{"formula": "cubic Ba2 O6 Sn1 Zr1", "sg": "Fm-3m", "xc": "DFT-PBE", "formation energy [eV/atom]": -2.76}
{"formula": "rhombohedral Al2 Ga1 In1 O6", "sg": "R3", "xc": "rSCAN", "remark": "doubtful: it includes the strain energy of another functional's geometry", "formation energy [eV/atom]": -2.58}
{"formula": "vacancy-ordered double perovskite Rb2WCl6", "sg": "Fm-3m", "xc": "DFT-PBEsol", "formation energy [eV/atom]": -1.41, "experiment": "formation enthalpy -1429 kJ/mol, or -1.646 eV/atom (single crystal, 298 K)"}
{"formula": "InGa3AlSb5", "sg": "Imm2", "xc": "DFT-PBE", "formation energy [eV/atom]": -0.15}
{"formula": "tetragonal Ni1 Si2 Ti1", "sg": "P4/mmm", "xc": "DFT-PBE", "formation energy [eV/atom]": -0.51}
{"formula": "hexagonal sodium sulfide (Na2S)", "sg": "P63/mmc", "xc": "PET-OMAD-S (machine-learned potential)", "formation energy [eV/atom]": -0.99, "experiment": "Na2S (cubic, Fm-3m): formation enthalpy -372 kJ/mol (298 K)"}
{"formula": "trigonal Ge11 Pb5", "sg": "P3m1", "xc": "DFT (LDA)", "formation energy [eV/atom]": 0.20}
{"formula": "orthorhombic Br5 Cl1 Ir2", "sg": "Amm2", "xc": "DFT-PBE", "remark": "doubtful: it includes the strain energy of another functional's geometry", "formation energy [eV/atom]": -0.35}
{"formula": "tetragonal Bi1 P1 Pt2 Sr1", "sg": "I4mm", "xc": "PET-OMat-S (machine-learned potential)", "formation energy [eV/atom]": -0.59}
{"formula": "w-boron arsenide", "xc": "PET-OMat-S+D3(BJ) (machine-learned potential)", "formation energy [eV/atom]": -0.01}
{"formula": "cubic In1 Li2 Rh1", "sg": "F-43m", "xc": "DFT-r2SCAN", "formation energy [eV/atom]": -0.41}
{"formula": "AuBiZr2O6", "sg": "P4/mmm", "xc": "MACE-MPA-0 (machine-learned potential)", "formation energy [eV/atom]": -2.18}